monoclinic NaLiZnO2(100) surface (C2/m, monoclinic), 5.3 Å thick film / SCAN+rVV10 (remark: doubtful: it includes the strain energy of another functional's geometry) / E_surf: 0.64 J/m2
monoclinic La2NSeF(110) surface (C2/m, monoclinic), 7.6 Å thick film / HSE06 (remark: doubtful: the cells may differ in a second way, such as a distortion that only some of them made, so their differences needn't come from the stated change) / E_surf: 1.03 J/m2
monoclinic Hg2Zn2S3Se(010) surface (Cm, monoclinic), 10.0 Å thick film / r2SCAN+SOC (remark: doubtful: it includes the strain energy of another functional's geometry) / E_surf: 0.29 J/m2
tetragonal TaW4Mo4(100) surface (I4/mmm, tetragonal), 4.7 Å thick film / PET-OMat-S (machine-learned potential) / E_surf: 3.50 J/m2
IrCo2Al4 (R-3m), (0001) surface, 12.9 Å film / rev-vdW-DF2 (remark: doubtful: it includes the strain energy of another functional's geometry) / E_surf: 1.94 J/m2
tetragonal Ti4CuBi2(101) surface (I4/mcm, tetragonal), 4.4 Å thick film / MACE-MPA-0 (machine-learned potential) / E_surf: 1.19 J/m2
trigonal Ta2NbCN2(11-20) surface (P3m1, trigonal), 8.9 Å thick film / optB88-vdW (remark: doubtful: it includes the strain energy of another functional's geometry) / E_surf: 3.22 J/m2
monoclinic Ba2Pt2In(100) surface (C2/c, monoclinic), 10.1 Å thick film / HISS (remark: doubtful: it includes the strain energy of another functional's geometry) / E_surf: 0.57 J/m2
tetragonal ordered GaAs0.8Sb0.2(100) surface (I-4m2, tetragonal), 8.1 Å thick film / PBEsol / E_surf: 0.64 J/m2
tetragonal Al2SiSe(110) surface (I-42d, tetragonal), 6.0 Å thick film / PBEsol / E_surf: 0.78 J/m2
rhombohedral MgYPt4Al2(11-20) surface (R-3m, rhombohedral), 8.6 Å thick film / r²SCAN / E_surf: 1.48 J/m2
monoclinic Mg3Ag2Ga9(010) surface (C2/m, monoclinic), 9.6 Å thick film / HSE12 (remark: doubtful: it includes the strain energy of another functional's geometry) / E_surf: 0.95 J/m2
tetragonal HoCrO4(100) surface (I41/amd, tetragonal), 10.7 Å thick film / PBEsol (remark: doubtful) / E_surf: 0.40 J/m2
CdZnO2 (Pna21), (100) surface, 14.7 Å film / PBEsol / E_surf: 0.86 J/m2
tetragonal Mn2CoAl(110) surface (P4mm, tetragonal), 6.0 Å thick film / PBEsol (remark: doubtful) / E_surf: 2.55 J/m2
MnPt2Cu6 (C2/m), (100) surface, 10.5 Å film / r²SCAN (remark: not the ground state) / E_surf: 1.87 J/m2
rhombohedral Ni3Au2In2(0001) surface (R-3m, rhombohedral), 6.7 Å thick film / r2SCAN+rVV10 / E_surf: 1.52 J/m2
trigonal RbSnInCl6(11-20) surface (P312, trigonal), 14.1 Å thick film / MS1 (remark: doubtful: it includes the strain energy of another functional's geometry) / E_surf: 0.09 J/m2
tetragonal BaMg2Ge2(100) surface (I4/mmm, tetragonal), 4.6 Å thick film / HSE06 (remark: doubtful: it includes the strain energy of another functional's geometry) / E_surf: 0.79 J/m2
orthorhombic Ag2GeS3(100) surface (Imm2, orthorhombic), 7.6 Å thick film / PET-OMAD-S (machine-learned potential) / E_surf: 0.25 J/m2
cubic Y3Fe4Ga4(001) surface (I-43m, cubic), 7.3 Å thick film / HSE06 (remark: doubtful: it includes the strain energy of another functional's geometry) / E_surf: 1.41 J/m2
tetragonal Co3Cu4(100) surface (I4mm, tetragonal), 5.0 Å thick film / r²SCAN (remark: doubtful: the cells may differ in a second way, such as a distortion that only some of them made, so their differences needn't come from the stated change) / E_surf: 1.96 J/m2
La2Ni2AsP (P-6m2), (11-20) surface, 6.1 Å film / r²SCAN / E_surf: 1.33 J/m2
orthorhombic Ta2NbWRu2(100) surface (Cmmm, orthorhombic), 8.9 Å thick film / WC (remark: doubtful: it includes the strain energy of another functional's geometry) / E_surf: 2.92 J/m2